Computed values

r2SCAN+rVV10 gives the tetragonal C5 Hf1 Ti4 (110) surface (I4/mmm, no. 139) (d_slab = 4.4 Å) an E_surf of 2.11 J m⁻². HSE06 predicts that Fe substituting for Ge (6-fold site) in titanite-type CaGe2O5 (C2/c) (1 in 8) has a theoretical largest spacing between adjacent energy levels near the Fermi level of 2.483 eV, a theoretical highest occupied to lowest unoccupied eigenvalue gap of 2.483 eV, a net spin magnetisation per cell of 4 Bohr magnetons and a largest on-site spin moment of 3.343 Bohr magnetons. HSE06 gives a neutral C antisite on the N site in hexagonal CoCN2 (cobalt carbodiimide) (P6_3/mmc, no. 194) (32-atom cell, μ_i = μ_i(pure element)) (remark: doubtful: it includes the strain energy of another functional's geometry) an E_form of 0.83 eV. optPBE-vdW gives the tetragonal As1 Cd4 I1 Se2 (100) surface (I-42m, no. 121) (d_slab = 15.6 Å) (remark: doubtful: it includes the strain energy of another functional's geometry) an E_surf of 0.42 J m⁻². PBEsol gives a neutral Se monovacancy (next to 2 Mg and 2 Mn) in monoclinic Mg2 Mn1 Se3 (Cm, no. 8) (supercell size: 30 atoms) (remark: not the ground state; doubtful: it relaxed to a cell whose proportions differ from the given one's by over 8%) a net spin magnetisation per cell of 25 Bohr magnetons and a largest on-site spin moment of 4.185 Bohr magnetons. r2SCAN predicts that vanadium on the Mo site in Cr3Si-type Mo3Pt (on 1 of 24 sublattice sites) has an a-axis length of 4.979 Å, an average nearest-neighbor distance at the 14-coordinate dopant site of 2.884 Å and a volumetric strain based on volume per atom of -0.358 %. HSE06 predicts that trigonal Ca2 Ir1 Zn6 (P-3m1, no. 164) has an atomic volume of 18.4 Å3/atom. r2SCAN gives the (10-11) surface of VMo6 (R-3m) (3.7 Å film) an electronic density of states near the Fermi level (within about 0.2 eV) of 1.041 states/eV per atom. AM05 predicts that a slab cut parallel to the (11-20) plane of Bi2 Hg1 Sn1 (approximately 9 Å thick, {110} in cubic notation, with magnesium replacing the outermost mercury) has a work function Φ of 3.90 eV. PET-OMAD-S (machine-learned potential) gives tetragonal Rh1 Ru1 Zr4 (P4/mmm, no. 123) a lowest q = 0 optical phonon frequency ν_opt (minus sign if imaginary) of 73.81 cm⁻¹. PBEsol predicts that N on the O site (site 4 of 5) in orthorhombic NaNb3O8 (sodium triniobate) (Pmmn, no. 59) (on 1 of 32 sublattice sites) has a theoretical highest occupied to lowest unoccupied eigenvalue gap of 1.080 eV. evGW@r2SCAN predicts that orthorhombic La2 S1 Se3 (Imm2, no. 44) has a theoretical bandgap energy of 2.64 eV. r2SCAN predicts that Co on the Mn site in cubic Mn3 Pt1 (Pm-3m, no. 221) (on 1 of 24 sublattice sites) (remark: doubtful: the cells may be in different spin or electronic states, so their differences needn't come from the stated change) has a net spin magnetisation per cell of 80.99 Bohr magnetons. MN12-SX gives CdO (R3m) a theoretical largest spacing between adjacent energy levels near the Fermi level of 0.976 eV and a theoretical highest occupied to lowest unoccupied eigenvalue gap of 0.976 eV. Experimentally, CdO (Fm-3m) has an optical gap of 2.3 eV (undoped). r2SCAN gives trigonal C2 Sc1 Se2 Y3 (P3m1, no. 156) an enthalpy of formation of -1.42 eV per atom. r2SCAN+D3(BJ) predicts that a 2D sheet of tetragonal S1 V2 (P4/nmm, no. 129) (N = 3 layers) has a theoretical bandgap energy of 0.00 eV. r2SCAN+D3(BJ)-ATM gives the tetragonal Ba1 Ir2 Sn2 (100) surface (P4/nmm, no. 129) (d_slab = 4.5 Å) a work function Φ of 3.33 eV. PET-MAD-S 1.6 (machine-learned potential) predicts that In substituting for Mg (4-fold site) in Mg9Si5 (P63/m) (1 in 18) has an energy of substitution of 0.64 eV. r2SCAN gives tetragonal Ge3 Ru1 Sr1 (I4mm, no. 107) an atomic volume of 20.3 Å3/atom. r2SCAN predicts that rhombohedral Mg3 Zr2 (R-3m, no. 166) has an electronic density of states near the Fermi level (within about 0.4 eV) of 0.705 states/eV per atom. DSH predicts that rock-salt barium oxide (Fm-3m, no. 225) has a theoretical bandgap energy of 4.44 eV. As measured, it has a band gap of 4.2 eV (single crystal). PET-OMat-S (machine-learned potential) gives YCo4Sn6 (I-42m) an atomic volume of 19.2 Å3/atom. MS0 gives monoclinic Mo1 Nb8 W2 (C2/m, no. 12) an electronic density of states near the Fermi level (within about 0.4 eV) of 0.976 states/eV per atom. r2SCAN predicts that monoclinic As3 In10 N2 P1 Sb4 (Pm, no. 6) (remark: doubtful: it includes the strain energy of another functional's geometry) has an enthalpy of formation of -0.07 eV per atom.